formula	symmetry	functional	computed band gap [eV]
YNiP	P63/mmc, no. 194	HSE06 hybrid DFT	0.00